At the PBEsol level, LuNi₂Ge₂ (I4/mmm) (remark: not checked against measurements) shows a ħ²ω_p² (Drude, E ∥ a) of 19.3 eV² and a squared Drude plasma frequency (ħω_p)² along c of 34.8 eV².

According to PBEsol, fluorite-type PtAl₂ (Fm3̄m) (remark: not checked against measurements) has a Drude plasma frequency squared, (ħω_p,D)² of 64.1 eV².

According to RPBE, β1-NiZn (remark: not checked against measurements) has a ħ²ω_p² (Drude, E ∥ a) of 27.1 eV² and a squared Drude plasma frequency (ħω_p)² along c of 56.0 eV².

According to RPBE, L12 CuAu₃ (remark: not checked against measurements) has a Drude plasma frequency squared, (ħω_p,D)² of 52.6 eV².

According to PBEsol, FeB-type TiB (remark: not checked against measurements) has a ħ²ω_p² (Drude, E ∥ a) of 10.9 eV², a ħ²ω_p² (Drude, E ∥ b) of 33.4 eV² and a squared Drude plasma frequency (ħω_p)² along c of 13.0 eV².

At the r2SCAN+SOC level, PtPb (P6₃/mmc) (remark: not checked against measurements) shows a ħ²ω_p² (Drude, E ∥ a) of 48.5 eV² and a squared Drude plasma frequency (ħω_p)² along c of 23.5 eV².

According to RPBE, fcc Cu (remark: not checked against measurements) has a Drude plasma frequency squared, (ħω_p,D)² of 76.5 eV².

At the r2SCAN level, Mo (Im-3m) (remark: not checked against measurements) shows a Drude plasma frequency squared, (ħω_p,D)² of 75.1 eV².